Mg3MnO4 in Cmmm
functional: HISS
remark: not the ground state
computed bandgap energy: 4.74 eV

C6H18Cr2N12 in No. 148, +1.6% uniaxial strain along [1-100]
functional: DFT-HSE06
computed bandgap energy: 4.69 eV